Calculated properties

We ran r2SCAN on KGd2CuS4 [Cmcm] and found that its band centre from the valence band top (filled shells, Cu 3d) is -1.77 eV, its electrons per atom (filled shells, S 3p) is 4.8 and its band centre from the valence band top (filled shells, S 3p) is -2.82 eV.